Computed values

Q: What does r2SCAN meta-GGA give for Sc3MgO in Cmmm, #65 (remark: metallic, and in good metals electrons carry most of the heat)?
A: The Pugh ratio (K/G) is 1.49, the longitudinal acoustic velocity is 7.07 km s⁻¹, the S-wave velocity VS is 4.21 km s⁻¹, the Debye sound velocity vD is 4.66 km s⁻¹, the ΘD is 527 K and the minimum lattice thermal conductivity is 1.2 W/m-K.

Q: What does r2SCAN meta-GGA give for KNa2ZnF6 in P21/c?
A: The mean net atomic charge of K from Bader analysis is 0.90 e, the mean net atomic charge of Na from Bader analysis is 0.91 e, the mean net atomic charge of Zn from Bader analysis is 1.73 e and the mean net atomic charge of F from Bader analysis is -0.74 e.

Task: estimate the r²SCAN+rVV10 result for CdH2I2 in I4/mcm.
Answer: cadmium 4d occupation number per atom 10, normalized first moment of the occupied Cd 4d projected density of states about the VBM -7.63 eV, hydrogen 1s occupation number per atom 1.0, normalized first moment of the occupied H 1s projected density of states about the VBM -4.29 eV, iodine 5p occupation number per atom 5.5 and normalized first moment of the occupied I 5p projected density of states about the VBM -1.22 eV

Task: estimate the r²SCAN+rVV10 result for Ni5GaTe2 in I4/mmm.
Answer: elastic modulus c11 129 GPa, elastic modulus c12 6.6 GPa, elastic modulus c13 33.3 GPa, elastic modulus c33 53.4 GPa, elastic modulus c44 26.5 GPa and elastic modulus c66 57.0 GPa